{"formula": "amorphous organosilica (SiCOH) with a quarter of its siloxane linkages replaced by Si-CH2-Si (represented by Si32C16O48H32)", "case": "reaction Si-O + HF → Si-F + H-O of one molecule with one Si-O bond, at one Si–O–Si linkage of 127°, 1.62 Å breaking bond selected for a low-energy saddle point, target Si bonded to 3 O and 1 C, leaving O to 2 Si", "xc": "transition-state theory on r²SCAN+rVV10", "remark": "not checked against measurements; the glass is a bond-switching model; may be several orders of magnitude too high; the attacked bond doesn't fully break; no tunnelling or back reaction", "decadic logarithm of the rate coefficient in s⁻¹ for a molecule in the site neighbouring the bond at 25 °C": -4.1, "log10 of the reaction rate per bond in s⁻¹ at 25 °C, in equilibrium with the gas at 1 bar": -4.1}
{"formula": "electron-attachment-induced fragmentation of vapor-phase ICl2 into ICl⁻ and neutral Cl", "xc": "B2GP-PLYP-D3(BJ)//ωB97X-D3(BJ)", "remark": "not checked against measurements", "thermochemical threshold at 0 K [eV]": -1.65}
{"formula": "HfVSi", "sg": "P4/nmm", "case": "DFT-r2SCAN optimised crystal structure", "xc": "r²SCAN + spin-orbit coupling", "ballistic-limit conductance per cross-sectional area, current crossing the (001) plane [×10¹⁵ S/m²]": 0.290, "ballistic-limit conductance per cross-sectional area, current crossing the (100) plane [×10¹⁵ S/m²]": 0.535, "ballistic-limit conductance per cross-sectional area, current crossing the (110) plane [×10¹⁵ S/m²]": 0.466, "ballistic-limit conductance per cross-sectional area, current crossing the (101) plane [×10¹⁵ S/m²]": 0.491, "ballistic-limit conductance per cross-sectional area, current crossing the (111) plane [×10¹⁵ S/m²]": 0.458}
{"formula": "InGaZnO4 (amorphous, low density, 5.53 g/cm³)", "case": "O atom (bonded to 2 In and 1 Zn; 3.61 Å from the defect) at an O vacancy (charge +2; the missing O was bonded to 1 In, 2 Ga and 1 Zn; nearest metals Ga at 2.1 Å, Ga at 2.2 Å, In at 2.5 Å, Zn at 2.8 Å and Ga at 3.7 Å)", "xc": "HSE06 on r²SCAN geometries", "remark": "such values missed their lab check; a learned potential made the glass", "¹⁷O NMR quadrupolar coupling parameter C_Q [MHz]": 4.95}
{"formula": "Nb lattice-matched in-plane to an Al(111) substrate", "xc": "r²SCAN+rVV10", "remark": "this method missed its lab check on wetting", "differential formation energy per atom of monolayer 1, unstrained bulk metal reference (wetting if negative) [eV]": 0.71, "incremental formation energy per atom of layer 2 vs. unstrained bulk metal [eV]": 0.13, "incremental formation energy per atom of layer 3 vs. unstrained bulk metal [eV]": 0.21, "change in surface energy on adding the first monolayer, relative to the bulk metal [J m-2]": 1.65, "mean adatom binding energy in the first ML, gas-phase atom reference (positive = bound) [eV]": 6.05, "energy per atom to bury the first monolayer beneath the top substrate layer [eV]": -0.93}
{"formula": "MoS2 (4 layers, stacking order AbA CaC BcB CbC)", "case": "stacking written from the bottom layer up, anion sites capitalized", "xc": "rev-vdW-DF2 with spin-orbit coupling", "remark": "not checked against measurements", "change in average atomic-site electrostatic potential from layer 1 to layer 2 (numbered from the bottom up) [mV]": 71.3, "change in average atomic-site electrostatic potential from layer 2 to layer 3 (numbered from the bottom up) [mV]": 61.6, "change in average atomic-site electrostatic potential from layer 3 to layer 4 (numbered from the bottom up) [mV]": -9.0}
{"formula": "C DB backed by three Si atoms near the interface of SiO2 with the polar faces of 4H-SiC, interface model 3", "case": "C-face (000-1) 4H-SiC under study at interface 2 with SiO2, defect depth 1.0 Å in the 4H-SiC", "xc": "hybrid DFT (HSE06)", "remark": "one site in one model", "spin-only total magnetic moment of the supercell, charge state 0 [μ_B]": 1, "length of the shortest bond formed by the C atom, with Si, charge state 0 [Å]": 1.83, "IAO charge of the C atom, charge state 0 [e]": -0.83, "max. Hirshfeld spin per atom (C, q = 0) [μ_B]": 0.61}
{"formula": "alpha-quartz SiO2", "sg": "P3221", "case": "As on Si's site next to interstitial O, in its lowest form at each charge", "xc": "DFT (r2SCAN)", "remark": "not checked against measurements", "donor level (+/0) above Ev [eV]": 1.24, "pressure coefficient of the (+1/0) transition level relative to the valence band maximum [meV/GPa]": 16, "pressure dependence of the (+1/0) level depth below EC, d(EC − ET)/dP [meV/GPa]": 77}
{"formula": "4H-SiC", "sg": "P63mc", "case": "Bi on C's site, 4H polytype, hexagonal (h) C site, charge +1, no free-carrier scattering, averaged over directions", "xc": "PBEsol (partly with r²SCAN force constants) + T-matrix and Boltzmann transport", "remark": "the same calculation in r2SCAN missed its lab check on dopants that give free carriers; the defect's scattering is probably a little low; rough, as it's largely extrapolated to long waves; from a small supercell, whose images affect the defect strongly", "κph (T = 300 K, n_def = 1 × 10²¹ cm⁻³) [W m⁻¹ K⁻¹]": 29.7}
{"formula": "amorphous HfO2 with 6.7 OH groups/nm²", "case": "C atom (bonded to 3 H and In; one of 3 alike) of intact adsorbed InMe3, adsorbate coverage of 0.84 per nm²", "xc": "HSE06 ΔSCF on r²SCAN+rVV10 geometries", "remark": "not checked against measurements; one small patch, and a learned potential made the glass", "C 1s BE shift relative to C coordinated to 3 H and one In in trimethylindium (TMI) vapor [eV]": -2.08}
{"formula": "Zr4Al3", "sg": "P6/mmm", "case": "V_Zr-V_Al divacancy", "xc": "DFT (PBEsol)", "remark": "the same calculation in r2SCAN missed its lab check on diffusion in compounds", "Em in the basal plane [eV]": 1.43, "Q⊥c (formation plus migration), stoichiometric crystal at 300 °C [eV]": 5.57, "diffusion barrier within the basal plane with the lowest metastable state along the pathway as the energy zero [eV]": 1.34}
{"formula": "interstitial hydrogen in amorphous indium gallium zinc oxide (In:Ga:Zn = 1:4:1)", "case": "q = +1, hydroxyl site: O coordinated by Ga (2.01 Å), Ga (2.12 Å), In (2.26 Å), next O 1.71 Å away from H", "xc": "DFT (r2SCAN)", "remark": "a learned potential made the glass; this method's wavenumbers just missed their lab check", "harmonic ν(O-H) [cm⁻¹]": 3249, "O–H distance [Å]": 0.989, "Bader charge on H [e]": 0.61}
{"formula": "reaction Al(hfac)* → Al* + hfac* on Ir(111)", "case": "hfac: hexafluoroacetylacetonate", "xc": "optB88-vdW//rev-vdW-DF2", "remark": "the same calculation in rev-vdW-DF2 missed its lab check", "ETS − EIS, with the adsorbed reactant as initial state [eV]": 1.60}
{"formula": "gas-phase reaction AsH2Cl → AsH + HCl", "xc": "transition-state theory on CCSD(T)//PBE0-D3(BJ)", "remark": "not checked against measurements; the products need a change of spin", "lg(k∞/s⁻¹) at T = 200 °C": -11.8, "lg(k∞/s⁻¹) at T = 300 °C": -7.3, "lg(k∞/s⁻¹) at T = 400 °C": -4.1}
{"formula": "amorphous In-Ga-Zn oxide (In:Ga:Zn = 1:1:2)", "case": "Ga atom (bonded to 4 O; 3.97 Å from the defect) at an O vacancy (charge +2; the missing O was bonded to 2 In and 2 Zn; nearest metals Zn at 1.7 Å, In at 2.6 Å, Ga at 3.0 Å, Zn at 3.1 Å and Zn at 3.2 Å)", "xc": "LAK on r²SCAN geometries", "remark": "such values missed their lab check; a learned potential made the glass; includes a lasting rearrangement of the glass; the sign means little, as η is near 1", "quadrupole interaction constant C_Q of the ⁷¹Ga nucleus [MHz]": 10.2}
{"formula": "diamond cubic Si", "sg": "Fd-3m", "case": "Sn on Si's site next to interstitial C, charge 0, Cs symmetry, local vibrational mode: the highest of 3", "xc": "PBEsol at r²SCAN's lattice", "harmonic frequency calculated in the 64-atom host supercell with one k-point [cm⁻¹]": 1044}
{"formula": "amorphous Al2O3 with 7.2 OH groups/nm²", "case": "C atom (bonded to 2 H, O and C) of intact adsorbed EtOH, adsorbate coverage of 0.90 per nm²", "xc": "HSE06 ΔSCF on r²SCAN+rVV10 geometries", "remark": "not checked against measurements; one small patch, and a learned potential made the glass; the surface is metastable, as it has a lower form", "core-level C 1s binding-energy shift (relative to C bonded to 2 H, O and C in gaseous EtOH) [eV]": 0.36}
{"formula": "[Cr(HO2)(OH)(H2O)4]⁺(aq)", "case": "octahedral, quartet, ligand bound by 1 O, protonated at O; ligand, in any protonation state: peroxide", "xc": "B3LYP-D4/C-PCM with no outer waters", "bond distance d(O–H) for the H with the most positive atomic charge [Å]": 0.973, "zero-point energy (ZPE) [kJ mol⁻¹]": 344.1, "coordination number of chromium": 6}
{"formula": "layered hexagonal (held flat) Al0.67Sc0.33N with La on 8.33% of the cation sites", "case": "clamped to the wurtzite phase's (0001) plane at -2% biaxial strain, one quasi-random Al28Sc16La4N48 cell", "xc": "r²SCAN+rVV10", "effective coordination number around N": 3.3, "average first-shell bond length of N [Å]": 1.912}
{"formula": "amorphous oxide with a metal composition of In:Ga:Zn = 4:1:1", "case": "In atom (bonded to 6 O; 3.74 Å from the defect) at interstitial H (charge -1; as a hydroxyl; nearest metals Ga at 2.5 Å, In at 2.6 Å, In at 2.7 Å, Ga at 2.8 Å and In at 3.1 Å)", "xc": "HSE06 on r²SCAN geometries", "remark": "such values missed their lab check, which had only other elements; a learned potential made the glass; metals trap two of the electrons, and in HSE06 such forms are almost never as stable as charge +1; includes a lasting rearrangement of the glass", "¹¹⁵In C_Q [MHz]": 162}
{"formula": "rutile TiO2 with 1 Mg for Ti and 1 O vacancy in 8 formula units", "case": "lowest arrangement found, (110) film at +2% biaxial strain, space group P1, the ideal rutile cell's axes a ≤ b", "xc": "r²SCAN+rVV10", "remark": "this method missed its lab check; for one orientation of the dopants; the cell is polar, so this may be a frozen ferroelectric's response; r2SCAN+rVV10 missed a lab check of how strain shifts anatase's soft mode; undoped rutile TiO2 comes out much too soft", "frequency of the a-polarised soft phonon [cm⁻¹]": 114, "soft phonon frequency for polarization along b [cm⁻¹]": 107, "soft phonon frequency for polarization along c [cm⁻¹]": 61, "relative contribution of the soft mode to the lattice dielectric constant along a": 0.17, "relative weight of the soft mode in the phonon part of the permittivity (E ∥ b)": 0.10, "proportion of the ionic dielectric response along c arising from the soft phonon": 0.82}
{"formula": "TaSi2", "sg": "P6_222", "case": "substitutional titanium on the silicon site", "xc": "DFT (r2SCAN)", "remark": "not checked against measurements", "ΔEf relative to the most stable Ti site (Ta-rich limit set by E_f = 0 for a native defect) [eV]": 0.00, "ΔEf relative to the most stable Ti site (Si-rich limit set by E_f = 0 for a native defect) [eV]": 5.48, "defect formation energy relative to the lowest-energy Ti site, with chemical potentials halfway between their extremes [eV]": 2.36}
{"formula": "α-In2Se3-type monolayer of In2Se3 in its polar form", "case": "the polar form is taken with its fourfold metal below and sixfold above, in an applied vertical field D/ε0, positive upward, atoms held fixed, steps are vacuum above minus below, without the applied field's own drop", "xc": "DFT (PBEsol)", "remark": "not checked against measurements", "electrostatic potential step at D/ε0 = 2 V/nm [mV]": 468.2}
{"formula": "CH3CH2C adsorbed on CoSi(100) exposing both Co and Si atoms", "xc": "optB88-vdW//rev-vdW-DF2", "remark": "the same calculation in rev-vdW-DF2 missed its lab check", "ΔE_form (ref. CH4(g) and H2(g)) [eV]": 2.25}